* SiH₃Cl on unpassivated, bare Ru(0001), coverage 0.99 per nm², reacted: split into SiCl (on Ru) and 3 × H (on Ru), 3 Si-H bonds opened: r²SCAN+rVV10 net atomic (Bader) charge on the original adsorbate atoms -0.07 e, Δφ upon adsorption 0.00 eV
* GeI4 adsorbed on bare Cu(111), coverage 1.14 per nm², reacted: split into GeI (on Cu) and 3 × I (on Cu), 3 Ge-I bonds opened: r²SCAN+rVV10 net atomic (Bader) charge on the original adsorbate atoms -0.93 e, Δφ upon adsorption -0.26 eV